When the neutral point defect Va_Ge (site 1 of 2) in GeSi4 (space group Cm) (30-atom supercell, Ge-rich conditions) is calculated with r²SCAN (remark: doubtful: it includes the strain energy of another functional's geometry), the formation energy is 3.87 eV. When Si2CGe(11-20) (space group P3m1) (8.5 Å thick film) is calculated with GGA-PBE (remark: doubtful: it includes the strain energy of another functional's geometry), the surface energy is 0.21 J/m2. We ran GGA-PBEsol on a neutral Ta interstitial in alpha-Ta2C (space group P-3m1) (27-atom cell) and found that its largest shift of a host atom is 0.273 Å. When La2SOTe (space group I-4m2) is calculated with DFT-LDA, the theoretical band gap is 1.54 eV. We ran GGA-PBE on the neutral point defect H_i in Ni (space group I4/mmm) (27-atom simulation cell, +1.5% equibiaxial strain parallel to (001)) and found that its density of states within about 0.4 eV of the Fermi level is 1.504 states/eV per atom, its spin polarisation near the Fermi level is -67.51 %, its net spin moment of the cell is 16.75 μB and its largest spin moment on one atom is 0.667 μB. We ran GGA-PBE on Al (space group I4/mmm) and found that its density of states within about 0.4 eV of the Fermi level is 0.400 states/eV per atom. We ran GGA-PBE on the point defect C_N in Hf2N2S (space group P63/mmc) (sublattice concentration 1/12) and found that its lattice constant a is 3.600 Å, its lattice constant c is 12.81 Å, its mean distance from the doped site to its 4 nearest neighbours is 2.168 Å and its change in volume per atom is 0.591 %. When a neutral In vacancy (site 1 of 3) in In3GaAlSb5 (space group R3m) (40-atom cell) is calculated with GGA-PBEsol, the mean outward shift of the defect site's first shell of neighbours is -0.473 Å and the largest shift of a host atom is 0.577 Å. When a neutral Se-on-Mo antisite (next to 3 S and 3 Te) in Mo2S2SeTe (space group P3m1) (24-atom cell) is calculated with revTPSS, the theoretical gap between filled and empty levels is 0.000 eV. We ran GGA-PBEsol on Li4SiGeO6 (space group Cm) and found that its volume is 10.2 Å³/atom. We ran GGA-PBEsol on the (001) surface of RbF (space group Fm-3m) (10.9 Å film) and found that its ionization potential is 5.42 eV. When the point defect Cd_Li in lithium barium strontium fluoride (Li2BaSrF6) (space group P4/mmm) (Cd doping level: 12.5%) is calculated with GGA-PBEsol, the net spin moment of the cell is 1.001 μB and the largest spin moment on one atom is 0.245 μB. When a neutral Li interstitial in Mg3CdS4 (space group Pm-3m) (32-atom cell, from the pure elements) is calculated with PET-OMat-S+D3(BJ) (machine-learned potential), the formation energy is 0.28 eV. In experiments on SiO2 (hexagonal quartz-like), the density is 2.65 g/cm³. When SiO2 (space group Pna21) is calculated with GGA-PBE, the lattice constant a is 5.137 Å, the lattice constant b is 7.130 Å, the lattice constant c is 5.097 Å, the density is 2.138 g/cm³, the mean distance to the nearest neighbour is 1.625 Å and the shortest distance between two atoms is 1.625 Å. When the (110) surface plane of sodium lithium gallium arsenide (Na2LiGaAs2) (space group Cmce) (9.2 Å thick film) is calculated with PBE0@PBE, the theoretical band gap is 1.97 eV. We ran r²SCAN on the point defect P_B in perovskite-type LaRh3B (sublattice concentration 1/8) and found that its lattice constant a is 4.285 Å, its mean distance from the doped site to its 6 nearest neighbours is 2.237 Å and its change in volume per atom is 1.959 %.